DFT results

CaPdNiAl5 in Imm2, no. 44, neutral Ni vacancy (VNi), 32-atom cell, from the pure elements by HSE (remark: doubtful: it includes the strain energy of another functional's geometry) -> ΔEf 2.01 eV
Ca2Pt3CuAl4 in P-4m2, no. 115, neutral Ca-on-Pt antisite defect (CaPt) (4-fold site), 30-atom cell, from the pure elements by PET-MAD-S 1.6 (machine-learned potential) -> ΔEf 4.01 eV
WMoS2Te2 in Pm, no. 6, neutral W-on-Mo antisite defect (WMo) (site 1 of 2), 24-atom cell, from the pure elements by DFT-LDA (remark: doubtful: it includes the strain energy of another functional's geometry) -> ΔEf 0.50 eV
TaVMn2Ir2Al2 in P-4m2, no. 115, neutral Al-on-Mn antisite defect (Al_Mn), 32-atom cell, from the pure elements by r²SCAN -> ΔEf 1.04 eV
GeSe2 (germanium diselenide) in I-42d, no. 122, neutral Ge vacancy (VGe), 30-atom cell, Ge-rich by HSE (remark: doubtful: it includes the strain energy of another functional's geometry) -> ΔEf 2.27 eV
Ga7P3AsSb3 in Cm, neutral Ga vacancy (site 7 of 7), 42-atom cell, from the pure elements by DFT-LDA (remark: doubtful: it includes the strain energy of another functional's geometry) -> ΔEf 2.58 eV
Ga2Te2BrI in Cm, no. 8, neutral I-on-Br antisite defect (IBr), 36-atom cell, from the pure elements by vdW-DF2 (remark: doubtful: it includes the strain energy of another functional's geometry) -> ΔEf 0.48 eV
Be12Nb in I4/mmm, no. 139, neutral Nb vacancy (VNb), 52-atom cell, Nb-rich by MS-PBEl (remark: doubtful: it includes the strain energy of another functional's geometry) -> ΔEf 3.84 eV
Cu3In7 in Im-3m, no. 229, neutral In-on-Cu antisite defect (InCu), 40-atom cell, Cu-rich by PET-OMat-S (machine-learned potential) -> ΔEf 0.59 eV
Ge3BiGaTe6 in Cm, no. 8, neutral Ge vacancy (VGe) (site 2 of 3), 33-atom cell, from the pure elements by r²SCAN (remark: doubtful: it includes the strain energy of another functional's geometry) -> ΔEf 0.64 eV
Ca6InO8 in Fm-3m, no. 225, neutral H interstitial (H_i), 30-atom cell, from the pure elements by GGA-PBEsol -> ΔEf -2.46 eV
YSc6GaN8 in Pmm2, no. 25, neutral Sc vacancy (VSc) (site 3 of 6), 32-atom cell, from the pure elements by GGA-PBEsol (remark: doubtful) -> ΔEf 9.16 eV